Simulation summary

HfZr5N8 [I-4, No. 82] by PBE → excess enthalpy over a mechanical mixture of I-43d Hf3N4 and I-43d Zr3N4 0.255 meV atom⁻¹